Simulation summary

At the HSE level, Sr on the Rb site (site 2 of 2) in ordered Cs0.2Rb0.8Br (Immm, #71) (1 in every 12 substituted) shows a calculated largest eigenvalue gap in the neighborhood of the Fermi level of 5.165 eV and a calculated HOMO-LUMO gap of 0.000 eV.
At the DD-PBE0 level, a neutral Sc-on-Al antisite in Y3Sc2Al3O12 (Ia-3d) (80-atom cell) shows a calculated largest eigenvalue gap in the neighborhood of the Fermi level of 7.253 eV and a calculated HOMO-LUMO gap of 7.253 eV. In the lab, undoped Y3Sc2Al3O12 (garnet, Ia-3d) shows a band gap of 6.0 eV (298 K).